Computed values

RPBE gives Re at the Σ5 (210)[001] symmetric tilt grain boundary in bcc Mo (one solute atom per 0.89 nm²) (remark: only its sign in r2SCAN was checked against measurements) a Rice-Wang change in work of separation per solute atom, solute at its most stable site on either fracture surface (negative if embrittling) of 0.17 eV.
RPBE predicts that Cl substituting for Ru at the RuAl(110)/Ti-terminated TiN(111) coincidence interface (Γ = 1/1.64 atoms/nm², 13:21 interface supercell, twisted by 11.3°, TiN lattice strained 1.7% and -1.2%) (remark: the same calculation in r2SCAN missed its lab check; an idealized interface, with no sites tried inside the TiN; the conductor would break within itself first) has a Δ(2γ_int) per solute atom in the Rice-Wang model, solute on the TiN fracture surface (negative = embrittling) of -4.46 eV.
DFT-PBEsol predicts that N at the Σ5 (210)[001] symmetric tilt grain boundary in fcc Ir (one solute atom per 0.83 nm²) (remark: only its sign in r2SCAN was checked against measurements; the fracture surfaces are metastable) has a Rice-Wang change in work of separation per solute atom, solute at its most stable site on either fracture surface (negative if embrittling) of -2.21 eV.
RPBE gives Si-site Sb at the (101) twin boundary in the C54 phase of TiSi2 (boundary solute density of one atom per 0.80 nm², a, b and c assigned from shortest to longest axis) (remark: not checked against measurements) a Rice-Wang change in work of separation per solute atom, solute at its most stable site on either fracture surface (negative if embrittling) of -1.97 eV.